Simulation summary

Mg2NiCl6 (C2/m) | r2SCAN+U+rVV10 | in-plane electron mass 4.6 m_e | conduction-band density-of-states effective mass 12 m_e | N_c at 300 K 1.1e+21 per cm³ | splitting between the lowest CB and the next like-spin CB 0.02 eV | hole eff. mass 2.2 m_e | in-plane effective mass of holes 1.5 m_e
Ca6Sn2NCl (Fm-3m) | r2SCAN+rVV10 | avg. Bader vol. (Ca) 15.2 Å^3 | avg. Bader vol. (Sn) 60.7 Å^3 | avg. Bader vol. (N) 18.3 Å^3 | avg. Bader vol. (Cl) 25.8 Å^3
RbMgInF6 (Imma) | r²SCAN | conduction-band density-of-states effective mass 0.64 m_e | N_c at 300 K 1.3e+19 per cm³ | energy separation between the two lowest conduction bands 2.56 eV | hole eff. mass 6.7 m_e | hole density-of-states effective mass 9.1 m_e | VB effective density of states at 300 K 6.9e+20 per cm³
Y4Sc3S8 (C2/m) | r²SCAN | C11 203 GPa | C12 28.2 GPa | C13 26.7 GPa | C22 203 GPa | C23 26.2 GPa | C33 202 GPa
BeIn2Br4 (P21/m) | r2SCAN+rVV10 | beryllium electric field gradient (V_zz) -0.024 ×10²¹ V/m² | η of the EFG at Be 0.64 | modulus of the beryllium nuclear quadrupole coupling e²Qq/h 0.030 MHz | max. NQR freq. (Be) 0.016 MHz
CaWN3 (C2/m) | r²SCAN | atomic volume 14.5 Å³ per atom
Y3Ru3InGa8 (Pm-3m) | r²SCAN | orbital-resolved DOS at E_F for Y 4d (eV⁻¹ per Y atom) 0.34 | orbital-resolved DOS at E_F for Ru 4d (eV⁻¹ per Ru atom) 0.67 | orbital-resolved DOS at E_F for In 5s (eV⁻¹ per In atom) 0.014 | orbital-resolved DOS at E_F for In 5p (eV⁻¹ per In atom) 0.32 | orbital-resolved DOS at E_F for Ga 4s (eV⁻¹ per Ga atom) 0.042 | orbital-resolved DOS at E_F for Ga 4p (eV⁻¹ per Ga atom) 0.15
Sr4Pt3Si (Pmm2) | r²SCAN | unscreened plasma frequency 2.95 eV | rms Fermi velocity ⟨v_F²⟩^(1/2) 5.02 ×10⁵ m/s | resistivity–mean free path product (ρλ) 32.0 ×10⁻¹⁶ Ω m² | plasma frequency along the direction where it is lowest 1.30 eV | Drude plasma energy (maximum over directions) 4.27 eV | ρλ along the most favorable axis 16.0 ×10⁻¹⁶ Ω m²
RuPdPt2 (P4/mmm) | r²SCAN | ruthenium electric field gradient (V_zz) -1.35 ×10²¹ V/m² | η of the EFG at Ru 0.00 | modulus of the ruthenium nuclear quadrupole coupling e²Qq/h 15.0 MHz | max. NQR freq. (Ru) 4.49 MHz | palladium electric field gradient (V_zz) 1.70 ×10²¹ V/m² | η of the EFG at Pd 0.00
Cs3ZnF5 (I4/mcm) | r²SCAN | E_hull 16 meV/atom | crystal binding energy relative to isolated atoms 3.71 eV per atom | ρ_calc 4.64 g/cm^3
YScIrAg (F-43m) | r²SCAN | silver 4d occupation number per atom 9.7 | silver 4d band centre (filled states only, Fermi level at zero) -5.63 eV
HfNb2Te2 (I4/mmm) | r2SCAN+rVV10 | CIELAB lightness L* 73 | CIELAB a* -4 | yellowness (b*) -2 | colour coordinate C* (CIELAB) 4
CsSb4F13 (I-4) | r²SCAN | conduction-band density-of-states effective mass 3.8 m_e | N_c at 300 K 1.8e+20 per cm³ | energy separation between the two lowest conduction bands 0.43 eV | hole eff. mass 6.2 m_e | hole density-of-states effective mass 6.3 m_e | VB effective density of states at 300 K 4e+20 per cm³
Ga8As7N (F-43m) | r²SCAN | avg. Bader vol. (Ga) 15.7 Å^3 | avg. Bader vol. (As) 27.9 Å^3 | avg. Bader vol. (N) 17.2 Å^3
Hf4AlC2Sb (P-6m2) | r²SCAN | incompressibility 146 GPa
Mg14CoAlO16 (Pmmm) | r2SCAN+U | m_e*[100] 0.37 m_e | electron effective mass along b 0.38 m_e | electron effective mass along c 0.38 m_e